| crystal | case | functional | remark | result |
|---|---|---|---|---|
| gaseous IrFCl2 | name: dichlorofluoroiridium | G0W0@ωB97X-D3(BJ)//ωB97X-D3(BJ) | not checked against measurements | binding energy of occupied level 25 (counted from the highest, with levels of like energy grouped) 36.3 eV |
| gaseous CoH(cod) | name: (1,5-cyclooctadiene)hydridocobalt | G0W0@ωB97X-D3(BJ)//ωB97X-D3(BJ) | not checked against measurements; a ground state's spin is unsure | binding energy of occupied level 25 (counted from the highest, with levels of like energy grouped) 16.8 eV; binding energy of occupied level 26 (counted from the highest, with levels of like energy grouped) 17.8 eV; binding energy of occupied level 27 (counted from the highest, with levels of like energy grouped) 18.5 eV; binding energy of occupied level 28 (counted from the highest, with levels of like energy grouped) 20.0 eV; binding energy of occupied level 29 (counted from the highest, with levels of like energy grouped) 22.0 eV; binding energy of occupied level 30 (counted from the highest, with levels of like energy grouped) 22.7 eV |